{"formula": "Mg3Zr2", "sg": "R-3m", "case": "Ti_{Zr} center, 1 out of 14", "xc": "SevenNet-l3i5 (machine-learned potential)", "substitution energy E_sub [eV]": 0.06}